Computed values

When monoclinic CuHg<sub>2</sub>GaTe<sub>3</sub>S (Cm) (+3.6% biaxial strain in the (001) plane) is calculated with r2SCAN, the energy relative to the unstrained structure is 11.07 meV per atom and the mean in-plane stress σ<sub>∥</sub> (positive = tensile) is 1.638 GPa.

When monoclinic SrMg<sub>3</sub>SnN<sub>4</sub> (Cm) (+2.25% biaxial strain in the (001) plane) is calculated with r2SCAN+rVV10, the energy relative to the unstrained structure is 7.112 meV per atom and the mean in-plane stress σ<sub>∥</sub> (positive = tensile) is 3.420 GPa.

When zinc-blende aluminum nitride (+3% uniaxial strain along [001]) is calculated with r2SCAN, the energy relative to the unstrained structure is 5.972 meV per atom and the longitudinal stress in uniaxial tension (+) or compression (−) is 6.543 GPa.

When orthorhombic LaBiAl<sub>2</sub>O<sub>6</sub> (Imm2) (-3% uniaxial strain along [100]) is calculated with PBEsol, the energy relative to the unstrained structure is 10.12 meV per atom and the longitudinal stress in uniaxial tension (+) or compression (−) is -10.23 GPa.

We ran PBEsol on monoclinic hafnium oxide (+2% biaxial strain in the (010) plane) and found that its energy relative to the unstrained structure is 7.696 meV per atom and its mean in-plane stress σ<sub>∥</sub> (positive = tensile) is 5.925 GPa.

We ran PET-OMAD-S (machine-learned potential) on trigonal CsRbLiRhBr<sub>6</sub> (P3m1) (+3% biaxial strain in the (11-20) plane, other dimensions held) and found that its energy relative to the unstrained structure is 3.806 meV per atom and its mean in-plane stress σ<sub>∥</sub> (positive = tensile) is 0.614 GPa.

When Ga2AlN3 (I-4m2) (-1.5% biaxial strain in the (110) plane) is calculated with MS2, the energy relative to the unstrained structure is 4.738 meV per atom and the mean in-plane stress σ<sub>∥</sub> (positive = tensile) is -4.202 GPa.

When tetragonal CaSnTe<sub>2</sub> (P4/mmm) (-3% biaxial strain in the (001) plane) is calculated with r2SCAN, the energy relative to the unstrained structure is 23.64 meV per atom and the mean in-plane stress σ<sub>∥</sub> (positive = tensile) is -4.165 GPa.

We ran r2SCAN+rVV10 on ZrTiS4 (P-3m1) (-0.75% biaxial strain in the (0001) plane) and found that its energy relative to the unstrained structure is 1.429 meV per atom and its mean in-plane stress σ<sub>∥</sub> (positive = tensile) is -1.369 GPa.

We ran r2SCAN on BaYCuSe3 (Cmcm) (-3% biaxial strain in the (001) plane) and found that its energy relative to the unstrained structure is 17.72 meV per atom and its mean in-plane stress σ<sub>∥</sub> (positive = tensile) is -3.846 GPa.

We ran r2SCAN+D3(BJ)-ATM on orthorhombic InGaB<sub>2</sub>N<sub>4</sub> (Amm2) (+3.6% uniaxial strain along [010]) and found that its energy relative to the unstrained structure is 10.58 meV per atom and its longitudinal stress in uniaxial tension (+) or compression (−) is 9.551 GPa.

We ran PBEsol on orthorhombic Ga<sub>2</sub>BN<sub>2</sub>P (Imm2) (-1% uniaxial strain along [001]) and found that its energy relative to the unstrained structure is 0.867 meV per atom and its longitudinal stress in uniaxial tension (+) or compression (−) is -2.317 GPa.

We ran r2SCAN+rVV10 on AlSnTe3 (P-31m) (-1% biaxial strain in the (0001) plane) and found that its energy relative to the unstrained structure is 2.278 meV per atom and its mean in-plane stress σ<sub>∥</sub> (positive = tensile) is -1.157 GPa.

When rhombohedral ScAl<sub>3</sub>N<sub>4</sub> (R3m) (+1.5% biaxial strain in the (0001) plane) is calculated with PBEsol, the energy relative to the unstrained structure is 6.227 meV per atom and the mean in-plane stress σ<sub>∥</sub> (positive = tensile) is 5.705 GPa.

We ran mBEEF on cubic boron arsenide (+1.6% uniaxial strain along [110]) and found that its energy relative to the unstrained structure is 3.392 meV per atom and its longitudinal stress in uniaxial tension (+) or compression (−) is 5.043 GPa.

When rhombohedral MgZnTe<sub>2</sub> (R3m) (+1.5% biaxial strain in the (0001) plane, other dimensions held) is calculated with PBEsol, the energy relative to the unstrained structure is 3.392 meV per atom and the mean in-plane stress σ<sub>∥</sub> (positive = tensile) is 1.376 GPa.

We ran r2SCAN on rhombohedral perovskite potassium niobate (-0.5% biaxial strain in the (10-10) plane) and found that its energy relative to the unstrained structure is 0.234 meV per atom and its mean in-plane stress σ<sub>∥</sub> (positive = tensile) is -0.609 GPa.

We ran PBEsol+D3 on orthorhombic Cu<sub>2</sub>SiS<sub>3</sub> (Imm2) (-2.25% biaxial strain in the (010) plane, other dimensions held) and found that its energy relative to the unstrained structure is 12.73 meV per atom and its mean in-plane stress σ<sub>∥</sub> (positive = tensile) is -5.634 GPa.

When monoclinic LaYMo<sub>2</sub>N<sub>6</sub> (Pm) (-2.4% uniaxial strain along [001]) is calculated with MACE-MPA-0+D3(BJ) (machine-learned potential), the energy relative to the unstrained structure is 2.641 meV per atom and the longitudinal stress in uniaxial tension (+) or compression (−) is -2.255 GPa.

We ran rSCAN on GaAl2P2Sb (I-4m2) (-1.2% uniaxial strain along [001]) and found that its energy relative to the unstrained structure is 0.871 meV per atom and its longitudinal stress in uniaxial tension (+) or compression (−) is -0.994 GPa.

When monoclinic zirconium trisulfide (ZrS<sub>3</sub>) (P2<sub>1</sub>/m) (+3% uniaxial strain along [010]) is calculated with GFN1-xTB (tight binding) (remark: doubtful: it relaxed to a cell whose proportions differ from the given one's by over 8%), the energy relative to the unstrained structure is 4.376 meV per atom and the longitudinal stress in uniaxial tension (+) or compression (−) is 2.454 GPa.

When C (Fd-3m) (+2.4% biaxial strain in the (110) plane) is calculated with LDA, the energy relative to the unstrained structure is 23.80 meV per atom and the mean in-plane stress σ<sub>∥</sub> (positive = tensile) is 28.31 GPa.

We ran r2SCAN on ScInAl2N4 (P2/m) (+2% biaxial strain in the (001) plane, other dimensions held) and found that its energy relative to the unstrained structure is 13.76 meV per atom and its mean in-plane stress σ<sub>∥</sub> (positive = tensile) is 10.79 GPa.

When rhombohedral Li<sub>3</sub>NbS<sub>3</sub>Te (R3m) (+2% biaxial strain in the (0001) plane, other dimensions held) is calculated with PBEsol, the energy relative to the unstrained structure is 1.727 meV per atom and the mean in-plane stress σ<sub>∥</sub> (positive = tensile) is 0.467 GPa.